Computed values

HfTiTa2Si8 (space group Pm) (-3.6% biaxial strain in the (001) plane, other dimensions held) was studied in revPBE, where its computed band gap equals 0.0 eV.